Simulation summary

harmonic transition-state theory on optB88-vdW//rev-vdW-DF2 predicts that surface decomposition of CH$_{3}$CHCHC* to CH$_{2}$CHCHC* + H* on the Si termination of tetragonal-phase WSi$_{2}$(112) (remark: the same calculation in rev-vdW-DF2 missed its lab check on barriers) has a log10 of the rate constant of the forward reaction in s⁻¹ at 200 °C of 2.1, a log10 of the rate constant of the forward reaction in s⁻¹ at 300 °C of 4.0 and a log10 of the rate constant of the forward reaction in s⁻¹ at 400 °C of 5.4. harmonic transition-state theory on r2SCAN+rVV10//rev-vdW-DF2 gives the surface reaction between MoOCl$_{4}$* and SiH$_{3}$* giving MoOCl$_{3}$* and SiH$_{3}$Cl* on molybdenum (321) (remark: the same calculation in rev-vdW-DF2 missed its lab check on barriers; only an estimate, as no saddle converged; further bonds break past the saddle) a log10 k$_{fwd}$ (s⁻¹ per site, unit coverages) at 200 °C of 5.9, a log10 k$_{fwd}$ (s⁻¹ per site, unit coverages) at 300 °C of 7.2, a log10 k$_{fwd}$ (s⁻¹ per site, unit coverages) at 400 °C of 8.0 and a log10 k$_{b}$ (s⁻¹ per site, unit coverages) at 300 °C of 8.6. harmonic transition-state theory on r2SCAN+rVV10//rev-vdW-DF2 gives the reaction Ir(MeCp)(chd)* → Ir(chd)* + (MeCp)* on Ir(211) (chd: 1,3-cyclohexadiene) (remark: the same calculation in rev-vdW-DF2 missed its lab check on barriers) a log10 of the rate constant of the forward reaction in s⁻¹ at 200 °C of 3.7, a log10 of the rate constant of the forward reaction in s⁻¹ at 300 °C of 5.3, a log10 of the rate constant of the forward reaction in s⁻¹ at 400 °C of 6.5, a log10 k$_{b}$ (s⁻¹ per site, unit coverages) at 300 °C of -7.5 and a log10 of the reaction probability per incident gas molecule at 300 °C of 0.0. harmonic transition-state theory on RPBE//rev-vdW-DF2 predicts that the reaction Rh(Me-amd)* + O* → Rh(CH3NC(CH3)NCH2)* + OH* on Rh(111) (Me-amd: N,N'-dimethylacetamidinate) has a log10 k$_{fwd}$ (s⁻¹ per site, unit coverages) at 200 °C of -1.9, a log10 k$_{fwd}$ (s⁻¹ per site, unit coverages) at 300 °C of 0.5, a log10 k$_{fwd}$ (s⁻¹ per site, unit coverages) at 400 °C of 2.2 and a log10 k$_{b}$ (s⁻¹ per site, unit coverages) at 300 °C of 2.5.